Within transition-state theory on r²SCAN+rVV10 (no better than guessing on published processes), the initial uptake of bis(ethylcyclopentadienyl)ruthenium after the inhibitor chlorotrimethylsilane (100 Pa; a full layer wherever it stays) on bare Ru(0001) versus methylated amorphous SiO2 (a model of SiOCH), with 2.8 Si-CH3 and 1.4 OH per nm² (precursor at 10 Pa) (remark: this method missed its lab check on sticking probabilities; first steps on ideal surfaces, not a film's selectivity; one patch of a glass that a learned potential made; the limits are for a further step that takes 1 s or no time; the slab may have a lower form; this approach missed its lab check on selectivity; uptake on Ru(0001) may be too high; uptake on SiOCH may be too high) is found to have a lower limit of log10 of the uptake rate on Ru(0001) over that on SiOCH (150 °C) of 18.8 and a upper limit of log10 of the uptake rate on Ru(0001) over that on SiOCH (150 °C) of 22.8.